Compound & Symmetry & Case & Functional & Result \\
\hline
MgLaPd$_{2}$Ge$_{2}$ & - & (10$\bar{1}$0) surface slab, thickness t ≈ 8 Å (ordered-cell indices), Ag substitution at the outermost Pd sites & HISS+SOC & calculated electronic band gap 0.00 eV \\
Cd3HgMg4S2Se6 & Cm & - & HSE06 hybrid DFT & formation energy -1.03 eV per atom \\